OFR2 predicts that a lead-on-tin substitution in Ti₂SnN (P6₃/mmc) (site fraction 1/8) (remark: doubtful: it includes the strain energy of another functional's geometry) has a ΔE_sub of 0.58 eV.
HSE06 gives Ge substituting for C in ZnCN2 (C2) (1 in 8) a ΔE_sub of 3.50 eV.
PBEsol predicts that Ta substituting for Ru in Ru2Al3 (I4/mmm) (1 in 10) has a ΔE_sub of 1.75 eV.
MACE-MPA-0 (machine-learned potential) predicts that a selenium-on-tellurium substitution (site 1 of 3) in Hf₂TiTe₆ (P3̄m1) (site fraction 1/24) (remark: doubtful: it includes the strain energy of another functional's geometry) has a ΔE_sub of -0.77 eV.
r²SCAN+rVV10 predicts that a gold-on-palladium substitution (6-fold site) in LuPdAl (P31m) (site fraction 1/9) has a ΔE_sub of 0.37 eV.
LDA predicts that a phosphorus-on-oxygen substitution (5-fold site) in Sr2PbO4-type cadmium stannate (site fraction 1/16) (remark: doubtful: it includes the strain energy of another functional's geometry) has a ΔE_sub of 5.40 eV.
PBEsol gives a cadmium-on-silver substitution in AgAl₃As₂Te₂ (P4̄m2) (site fraction 1/4) a ΔE_sub of 0.51 eV.
PBEsol gives a niobium-on-titanium substitution in C15 TiCo₂ (Fd3̄m) (site fraction 1/8) a ΔE_sub of 0.48 eV.
PBEsol gives an yttrium-on-scandium substitution (12-fold site) in Sc₆ZnTe₂ (P6̄2m) (site fraction 1/18) a ΔE_sub of 0.30 eV.
r²SCAN+SOC predicts that Pb substituting for In (11-fold site) in Ni4Ag3In3 (P-3m1) (1 in 9) has a ΔE_sub of 0.45 eV.
N12 gives a germanium-on-antimony substitution (site 1 of 4) in Al₇P₂AsSb₄ (R3m) (site fraction 1/16) (remark: doubtful: it includes the strain energy of another functional's geometry) a ΔE_sub of 0.55 eV.
optPBE-vdW predicts that a rubidium-on-barium substitution in BaPt₃Cu₂ (P6/mmm) (site fraction 1/6) (remark: doubtful: it includes the strain energy of another functional's geometry) has a ΔE_sub of 2.55 eV.
PBEsol gives an arsenic-on-polonium substitution in Ba₂CdPoO₆ (Fm3̄m) (site fraction 1/4) a ΔE_sub of -0.78 eV.
PBEsol gives an oxygen-on-nitrogen substitution in LiUN₂ (I4₁/amd) (site fraction 1/16) a ΔE_sub of -2.44 eV.
PET-OMAD-S (machine-learned potential) gives a lead-on-bismuth substitution in Au₄InBiSb₂ (I4/mmm) (site fraction 1/4) a ΔE_sub of 0.04 eV.
rVV10 gives a substitutional iridium impurity in α-tin (site fraction 1/32) (remark: doubtful: it includes the strain energy of another functional's geometry) a ΔE_sub of 1.02 eV.
r2SCAN gives a gallium-on-aluminum substitution (next to 8 Al and 6 Mo) in Mo₄Al₃ (I4/mmm) (site fraction 1/15) a ΔE_sub of 0.30 eV.
r²SCAN+rVV10 gives a niobium-on-vanadium substitution in Ti₃VC₂P₂ (P3m1) (site fraction 1/4) a ΔE_sub of -0.14 eV.
HSE06 predicts that an antimony-on-gold substitution in L12-ordered Au₃Cu (site fraction 1/24) (remark: doubtful: it includes the strain energy of another functional's geometry) has a ΔE_sub of 0.47 eV.
HSE06 gives a cobalt-on-palladium substitution (8-fold site) in Ti₃Pd₄ (R3̄) (site fraction 1/16) a ΔE_sub of 1.12 eV.
r2SCAN predicts that Cr substituting for V (14-fold site) in V2Ru3Fe3 (R3m) (1 in 8) (remark: doubtful: it includes the strain energy of another functional's geometry) has a ΔE_sub of 1.50 eV.
vdW-DF-cx predicts that H substituting for O (site 1 of 4) in Zn2Si3O8 (C2/m) (1 in 24) (remark: doubtful: it includes the strain energy of another functional's geometry) has a ΔE_sub of 6.19 eV.
LDA predicts that a nickel-on-iron substitution in FeRh₃Al₂ (P4/mmm) (site fraction 1/4) (remark: doubtful: it includes the strain energy of another functional's geometry) has a ΔE_sub of -0.06 eV.
optPBE-vdW gives As substituting for Ge in BaRh3Ge2 (P6/mmm) (1 in 12) (remark: doubtful: it includes the strain energy of another functional's geometry) a ΔE_sub of 0.02 eV.